PBEsol predicts that AuAgC<sub>4</sub>N<sub>4</sub> (space group P2/c, No. 13) has a calculated band gap of 2.57 eV. MS-B86bl predicts that HfZn<sub>3</sub>AlGa<sub>2</sub> (space group P1, No. 1) has an electronic density of states near the Fermi level (within about 0.4 eV) of 0.283 states/eV per atom.